Calculated properties

Compound; Case; Method; Remark; Result
DEZ on clean InAs(110); adsorbed as the whole molecule, 0.64 per square nanometre; r2SCAN+rVV10; -; "slab deformation energy 0.10 eV; deformation energy of the adsorbate 0.37 eV; interaction energy of adsorbate and substrate frozen in their adsorbed geometries -1.48 eV; change in nonlocal dispersion energy on adsorption -0.44 eV"
BH2OC(CH3)(CHC(CH3)(O)) adsorbed on Rh(100); -; detailed balance with unit sticking on r2SCAN+rVV10//rev-vdW-DF2; "the same calculation in rev-vdW-DF2 missed its lab check on binding energies; a lower, chelated state may have been missed; some starts fell apart, so it may be short-lived"; "log10(k_des/s⁻¹) at 200 °C -11.4; log10(k_des/s⁻¹) at 300 °C -6.1; log10(k_des/s⁻¹) at 400 °C -2.5"
amorphous indium gallium zinc oxide with an atomic ratio of In:Ga:Zn = 10:1:1; O atom (bonded to 3 In at 2.09 to 2.24 Å), sample 5, generated by quenching, no defect introduced; HSE06 on r2SCAN geometries; "such values missed their lab check; a learned potential made the glass"; ¹⁷O quadrupolar coupling constant C_Q 3.40 MHz
the reaction Al(CH3CH(CH2)CH3)2(dmap)* → Al(CH3CH(CH2)CH3)(dmap)* + CH3CH(CH2)CH3* on Al/Cu-terminated η2-CuAl(001) (axes b < c < a); dmap: 1-dimethylamino-2-propoxide; optB88-vdW//rev-vdW-DF2; this method puts whole depositions too far uphill; ΔE_r (each adsorbed species calculated separately) -0.33 eV
monoclinic Ga₂O₃; Ag replacing Ga (AgGa), charge +1, spin 1/2, on the Ga site with 6 O at a mean 2.00 Å, about C1 symmetry, nucleus: O with 3 Ga at 1.87 to 2.04 Å and 1 Ag at 2.22 Å, 4.36 Å from the atom with the most spin; r2SCAN on HSE06 geometries; -; "C_Q(¹⁷O) -1.81 MHz; net unpaired spin inside the atomic Voronoi polyhedron 0.181 electrons"
an extra Zr atom in amorphous Ti42Si8N50; relaxed from the largest voids, mean over sites; r²SCAN; "this method missed its lab check; a learned potential made the glass; other atoms move most in some hops; single hops understate the barrier to diffusion"; "minimum migration energy for one hop 1.85 eV; solution energy at the transition state of the lowest-barrier hop (bulk Zr reference) 0.23 eV"
Hf₂Si₂O₅N₂ (amorphous); reaction Hf-O + NH3 → Hf-NH2 + H-O of one molecule with one Hf-O bond, at one 1.89 Å bond picked as typical, with the attacked Hf bonded to 3 O and 2 N, and the leaving O to 1 Si and 1 Hf at an angle of 157° to the bond; r2SCAN on r2SCAN+rVV10 geometries; "barely checked against measurements; a learned potential made the glass; probably about 0.2 eV too low, to judge by coupled cluster on molecules; the search is unsure in glasses with a metal; the attacked bond doesn't fully break"; "transition-state energy relative to the gas-phase molecule and pristine glass 2.12 eV; energy barrier relative to the most stable pre-reaction complex at the bond 2.47 eV"
wurtzite ZnO; Ag replacing Zn complexed with a Zn-site vacancy (AgZn–VZn), charge -2, spin 1/2, about Cs symmetry, nucleus: O with 4 Zn at 1.95 to 1.98 Å, 4.75 Å from the atom with the most spin, mean of 2 alike; HSE06; rough, as it's sensitive to the k-mesh; "¹⁷O A_iso -2.37 MHz; ¹⁷O anisotropic hfi parameter (A∥ − a)/2 -1.46 MHz"